Simulation summary

Calculations on conduction-band electrons in cubic double perovskite Sr₂GaSbO₆ with r2SCAN + SOC yield a 900 K Seebeck coefficient when doped to 1e+18 carriers per cubic centimeter of -450 uV/K, a 900 K Seebeck coefficient when doped to 1e+19 carriers per cubic centimeter of -256 uV/K and a 900 K Seebeck coefficient when doped to 1e+20 carriers per cubic centimeter of -96 uV/K.

With r2SCAN + SOC, we obtain for holes in monoclinic AgInTeSe (Cc) (remark: The undoped crystal's own electrons and holes change the coefficient by 10 μV/K or more up to 10¹⁸ per cm³ at 600 K and up to 10¹⁹ at 900 K, and the second set's often at heavier doping and lower temperature too. Those values, of which some even have their sign reversed, hang on the gap, and on giving electrons and holes the same relaxation time. r2SCAN usually makes a gap too narrow. HSE06 gives these bands a gap of 0.81 eV) a 900 K Seebeck coefficient when doped to 1e+18 carriers per cubic centimeter of -130 uV/K, a 900 K Seebeck coefficient when doped to 1e+19 carriers per cubic centimeter of 317 uV/K, a 900 K Seebeck coefficient when doped to 1e+20 carriers per cubic centimeter of 264 uV/K and a 900 K Seebeck coefficient when doped to 1e+21 carriers per cubic centimeter of 118 uV/K.

With r2SCAN + SOC, we obtain for conduction-band electrons in tetragonal ZnInGaSe₄ (I-4) a 900 K Seebeck coefficient when doped to 1e+18 carriers per cubic centimeter of -406 uV/K, a 900 K Seebeck coefficient when doped to 1e+19 carriers per cubic centimeter of -218 uV/K and a 900 K Seebeck coefficient when doped to 1e+20 carriers per cubic centimeter of -85 uV/K.

With r2SCAN + SOC, we obtain for conduction-band electrons in hexagonal DyCuSn (P6₃mc) (remark: The undoped crystal's own electrons and holes change the coefficient by 10 μV/K or more up to 10²¹ per cm³ at 300 K, up to 10²¹ at 600 K and up to 10²¹ at 900 K, and the second set's often at heavier doping and lower temperature too. Those values hang on the overlap, and on giving electrons and holes the same relaxation time. r2SCAN can close a real gap. In the DFT code and without spin-orbit coupling, HSE06 gives these bands no gap) a 900 K Seebeck coefficient when doped to 1e+18 carriers per cubic centimeter of -31 uV/K, a 900 K Seebeck coefficient when doped to 1e+19 carriers per cubic centimeter of -31 uV/K, a 900 K Seebeck coefficient when doped to 1e+20 carriers per cubic centimeter of -32 uV/K and a 900 K Seebeck coefficient when doped to 1e+21 carriers per cubic centimeter of -37 uV/K.

Calculations on conduction-band electrons in monoclinic Sr₆Se₅S (C2/m) with HSE06 + SOC yield a 900 K Seebeck coefficient when doped to 1e+18 carriers per cubic centimeter of -628 uV/K, a 900 K Seebeck coefficient when doped to 1e+19 carriers per cubic centimeter of -430 uV/K, a 900 K Seebeck coefficient when doped to 1e+20 carriers per cubic centimeter of -237 uV/K and a 900 K Seebeck coefficient when doped to 1e+21 carriers per cubic centimeter of -78 uV/K.

With HSE06 + SOC, we obtain for holes in Rb2KYF6 (P21/c) (remark: The holes are so heavy that they may hop rather than move in bands, which the calculation assumes) a 900 K Seebeck coefficient when doped to 1e+18 carriers per cubic centimeter of 956 uV/K, a 900 K Seebeck coefficient when doped to 1e+19 carriers per cubic centimeter of 758 uV/K, a 900 K Seebeck coefficient when doped to 1e+20 carriers per cubic centimeter of 559 uV/K and a 900 K Seebeck coefficient when doped to 1e+21 carriers per cubic centimeter of 362 uV/K.

Calculations on holes in sulvanite copper niobium sulfide with HSE06 + SOC yield a 900 K Seebeck coefficient when doped to 1e+18 carriers per cubic centimeter of 744 uV/K, a 900 K Seebeck coefficient when doped to 1e+19 carriers per cubic centimeter of 545 uV/K, a 900 K Seebeck coefficient when doped to 1e+20 carriers per cubic centimeter of 349 uV/K and a 900 K Seebeck coefficient when doped to 1e+21 carriers per cubic centimeter of 162 uV/K.

With r2SCAN + SOC, we obtain for conduction-band electrons in tetragonal lanthanum silver oxysulfide (LaAgOS) (P4/nmm) a 900 K Seebeck coefficient when doped to 1e+18 carriers per cubic centimeter of -524 uV/K, a 900 K Seebeck coefficient when doped to 1e+19 carriers per cubic centimeter of -328 uV/K, a 900 K Seebeck coefficient when doped to 1e+20 carriers per cubic centimeter of -151 uV/K and a 900 K Seebeck coefficient when doped to 1e+21 carriers per cubic centimeter of -36 uV/K.